DFT results

PtRhCo2 [#139]; DFT-r2SCAN; on-site magnetic moment m_Co: 2.26 μB; on-site magnetic moment m_Rh: 0.89 μB; on-site magnetic moment m_Pt: 0.44 μB